DFT results

When La2(SeO4)3 in R-3c is calculated with DFT (r2SCAN), the c_v at 298 K is 0.447 J g⁻¹ K⁻¹.